According to rev-vdW-DF2//r²SCAN+rVV10, the reaction AlEt3 → AlEt2* + Et* (AlEt3 = triethylaluminium) at a full inhibitor layer of (dimethylamino)trimethylsilane (bound by SiMe3(NMe2) → SiC5H14N* + ½ H2; 1.9 per nm²) on clean Ru(0001) (A = 1.57 nm² per cell) (remark: not checked against measurements; the inhibitors move aside, over an unknown barrier; the top may be a constrained point on the way into the layer) has a saddle-point energy relative to the isolated reactants of 0.16 eV.